Simulation summary

formula & space group & system & method & result \\
\hline
Sr₂PtSb₂ & C2/m, no. 12 & - & r²SCAN+rVV10 & Drude plasma frequency 2.32 eV; root mean square (RMS) electron velocity on the Fermi surface 3.28 ×10⁵ m/s; ρ0λ product 37.1 ×10⁻¹⁶ Ω m²; ħω_p,min 1.60 eV; maximum plasma frequency 2.99 eV; resistivity–mean free path product along the best axis 28.7 ×10⁻¹⁶ Ω m² \\
TlHgCoCl₅ & C2/c, no. 15 & - & DFT-HSE06 & magnitude of the largest Co magnetic moment within atomic spheres 2.60 Bohr magnetons \\
C₁₀H₅ClO₃ & P1̄, no. 2 & - & r²SCAN+rVV10 & calculated Eg^dir 2.70 eV \\
Ca₃IrAl₃Si₂ & P6̄2m, no. 189 & 193Ir nuclear gamma resonance (NGR) spectrum & DFT-r2SCAN & δ(Ir) relative to metallic Ir 0.64 mm/s \\
La₄Sb₂AsN₂ & C2/m, no. 12 & - & r²SCAN+rVV10 & C44 34.0 GPa; C55 13.9 GPa; C66 34.7 GPa; C15 6.6 GPa; C25 -0.3 GPa; C35 3.3 GPa \\
CaIn₂F₆ & C2/c, no. 15 & - & DFT-r2SCAN & volume per atom 14 Å³ per atom \\
Rb2NaPu3O12 & R-3m & - & DFT-HSE06 & calculated Eg^dir 2.56 eV \\
9R-BaMnO₃ & R3̄m, no. 166 & - & r²SCAN+U & ΔE to next VB (same spin) 0.02 eV \\
La₂CoIn₈ & P4/mmm, no. 123 & - & DFT-r2SCAN & calculated Eg 0.0 eV \\
MgFeSnF₆ & C2, no. 5 & - & r²SCAN+U & me* 0.70 m_0 \\
HfNb₅Mo₄ & P4/mmm, no. 123 & - & DFT-r2SCAN & width of the hyperbolic region 0.00 eV; average interband dielectric loss factor ε″ over the 800–2500 nm band 54 \\
Sc₂MgNi₃ & P4/mmm, no. 123 & - & DFT-r2SCAN & absolute value of the nuclear quadrupole coupling constant of magnesium 0.240 MHz; highest Mg NQR frequency 0.072 MHz \\
Zr₆Zn₅Sn & Immm, no. 71 & - & DFT-r2SCAN & Drude plasma frequency 3.01 eV; root mean square (RMS) electron velocity on the Fermi surface 3.00 ×10⁵ m/s; ρ0λ product 18.0 ×10⁻¹⁶ Ω m²; ħω_p,min 2.74 eV; maximum plasma frequency 3.28 eV; resistivity–mean free path product along the best axis 14.7 ×10⁻¹⁶ Ω m² \\
Li₃Mg₂NbO₆ & Fddd, no. 70 & - & DFT-r2SCAN & r2SCAN Eg w/o SOC 4.18 eV \\
CaRh3Cu2 & P6/mmm & - & DFT-r2SCAN & bulk modulus B0 145 GPa \\
FrAgThS₃ & Cmcm, no. 63 & - & r²SCAN+rVV10 & energy separation between the two highest valence bands 0.00 eV \\
C12H18F12FeN6Sb2 & R-3 & - & r²SCAN+rVV10 & Vzz(Fe) 0.173 ×10²¹ V/m²; EFG asymmetry parameter η at the Fe site 0.00; Vzz(Sb) -0.28 ×10²¹ V/m²; EFG asymmetry parameter η at the Sb site 0.00; absolute value of the nuclear quadrupole coupling constant of antimony 3.66 MHz; highest Sb NQR frequency 1.10 MHz \\
Cs3Cd2F7 & I4/mmm & - & DFT-r2SCAN & formation enthalpy -2.8 eV/atom \\
MnAsO₄ & Pnc2, no. 30 & - & r²SCAN+U & ΔE to next VB (same spin) 0.12 eV \\
CsMnInCl4 & P21/m & - & r²SCAN+U+rVV10 & absolute value of the nuclear quadrupole coupling constant of manganese 10.9 MHz; highest Mn NQR frequency 3.05 MHz; Vzz(In) -5.31 ×10²¹ V/m²; EFG asymmetry parameter η at the In site 0.56; absolute value of the nuclear quadrupole coupling constant of indium 99.1 MHz; highest In NQR frequency 16.1 MHz \\
SrCuNb2O6F & I-4m2 & - & DFT-r2SCAN & basal-plane hole effective mass 5.9 m_0 \\
Ba₂Ca₃Sb₄ & P2₁/c, no. 14 & - & r²SCAN+rVV10 & C46 0.8 GPa \\
HfSbAs & P4/nmm & - & DFT-r2SCAN & hafnium 5d occupation number per atom 3.2; Hf 5d-band center vs. EF (occupied states) -2.92 eV; antimony 5s occupation number per atom 1.6; Sb 5s-band center vs. EF (occupied states) -9.44 eV; antimony 5p occupation number per atom 3.5; Sb 5p-band center vs. EF (occupied states) -2.91 eV \\
CaHF & F4̄3m, no. 216 & - & r²SCAN + SOC & valence-band spin-splitting energy 0.00 meV; conduction-band spin splitting 0.00 meV \\
Ca₄PtAu₂ & R3̄m, no. 166 & - & DFT-r2SCAN & volume per atom 26 Å³ per atom \\
KLiSbCl₆ & P3̄1c, no. 163 & - & r²SCAN+rVV10 & me* 2.40 m_0 \\
Tl₂CaMnCl₆ & R3̄, no. 148 & - & r²SCAN+U+rVV10 & first-neighbor distance r(Mn–Cl) 2.52 Å; first-neighbor distance r(Ca–Cl) 2.69 Å; first-neighbor distance r(Tl–Cl) 3.19 Å \\
Rh₂CrGa & P4/mmm, no. 123 & - & DFT-r2SCAN & resistivity × MFP, worst axis 15.4 ×10⁻¹⁶ Ω m² \\
Rb2K2OAt2 & I4/mmm & - & r²SCAN+rVV10 & basal-plane hole effective mass 1.6 m_0 \\
KTlAgBr₆ & C2, no. 5 & - & r²SCAN+rVV10 shifted to the HSE06 gap & calculated excess of the optical onset over the energy gap 0.15 eV; threshold energy for direct absorption of 10 per micrometer 1.31 eV; direct-transition absorption coefficient α(589 nm) 12 per μm; ideal solar cell efficiency for a 0.5 μm thick absorber with direct absorption only 22.7 % \\
C₃₀H₁₂F₆N₂O₂S₄ & P1̄, no. 2 & - & r²SCAN+rVV10 & energy above hull (E_hull) 289 meV per atom; E_coh 5.46 eV/atom; crystallographic density Dx 1.81 g/cm3 \\
BiSc₂WO₈ & Cmmm, no. 65 & - & DFT-r2SCAN & C11 400 GPa; C12 21.4 GPa; C13 137 GPa; C22 313 GPa; C23 113 GPa; C33 349 GPa \\